DFT results

Calculations on the reaction [C3H2N2]H* + HfCl4 → [C3H2N2]HfCl3* + HCl at a full inhibitor layer of imidazole (bound by imidazole → C3H3N2* + ½ H2; 6.1 per nm²) on W (110), bare (in-plane cell area 1.48 nm²) with r²SCAN+rVV10 yield a Bader charge of the reacting N atom at the transition state of -1.24 e, a Bader charge of the reacting H atom at the transition state of 0.36 e, a Bader charge of the reacting Hf atom at the transition state of 2.35 e and a Bader charge of the reacting Cl atom at the transition state of -0.38 e. With optB88-vdW//r²SCAN+rVV10, we obtain for the reaction [C4H12NSi]* + RuCpEt(CO)2 → [C4H12NSi]Ru(C5H5)Et(CO)* + CO (RuCpEt(CO)2 = dicarbonyl(cyclopentadienyl)(ethyl)ruthenium) at a full inhibitor layer of bis(dimethylamino)dimethylsilane (bound by SiMe2(NMe2)2 + H* → SiC4H12N* + C2H7N; 2.1 per nm²) on amorphous SiO2 with 4.1 OH per nm² (1.45 nm² cell) (remark: not checked against measurements; from a constrained structure, not a true saddle; one patch of a glass that a learned potential made; the slab has a lower form) a transition-state energy (relative to the separated reactants) of 1.59 eV and an activation barrier (from the adsorbed state) of 2.60 eV. Calculations on the reaction C6H13S* + H2 → HexSH + H* at a full inhibitor layer of hexanethiol (bound by HexSH → C6H13S* + ½ H2; 5.6 per nm²) on bare TiN(100) (1.78 nm² cell) with RPBE//r²SCAN+rVV10 (remark: r2SCAN+rVV10 missed its lab check on layers' densities and losses; a higher saddle may lie on the way) yield a transition-state energy (relative to the separated reactants) of 1.27 eV and a largest barrier from a minimum on the path itself of 0.57 eV. With rev-vdW-DF2//r²SCAN+rVV10, we obtain for the reaction F* + Hf(MeCp)2Me(OMe) → Me* + Hf(MeCp)2F(OMe) (Hf(MeCp)2Me(OMe) = methoxo(methyl)bis(methylcyclopentadienyl)hafnium) on amorphous HfO2 with a surface F density of 6.7 nm⁻² (in-plane cell area 1.19 nm²) (remark: r2SCAN+rVV10 missed its lab check on barriers; a lower path may exist; one patch of a glass that a learned potential made; the slab has a lower form) an activation barrier (from the adsorbed state) of 1.49 eV and a transition-state energy (relative to the separated reactants) of -0.09 eV. With rev-vdW-DF2//r²SCAN+rVV10, we obtain for the reaction NiCp2 → Ni(C5H5)* + C5H5* (NiCp2 = bis(cyclopentadienyl)nickel) at a full inhibitor layer of aniline (bound by aniline → C6H6N* + ½ H2; 1.9 per nm²), less one molecule per cell, on Ru (0001), bare (in-plane cell area 1.57 nm²) (remark: not checked against measurements; a higher saddle may lie on the way; from a constrained structure, not a true saddle) a transition-state energy (relative to the separated reactants) of -3.08 eV, an activation barrier (from the adsorbed state) of 0.14 eV and a shift of the transition-state energy by the inhibitor (inhibited less uninhibited surface, each at its best site) of 0.46 eV. Calculations on HfCl4 adsorbed on a full inhibitor layer of diethyl disulfide (bound by Et2S2 → 2 C2H5S*; 2.7 per nm²), less one molecule per cell, on Cu (111), bare (in-plane cell area 1.48 nm²) with transition-state theory on rev-vdW-DF2//r²SCAN+rVV10 (remark: not checked against measurements; the inhibitors move aside, over an unknown barrier; the reference layer relaxed to a lower form; with estimated vibrations) yield a Arrhenius activation energy of molecular desorption (250 °C) of 1.47 eV, a log10 of the rate constant of molecular desorption in s⁻¹ (150 °C) of -0.7, a log10 of the rate constant of molecular desorption in s⁻¹ (250 °C) of 2.7 and a log10 of the rate constant of molecular desorption in s⁻¹ (350 °C) of 5.0.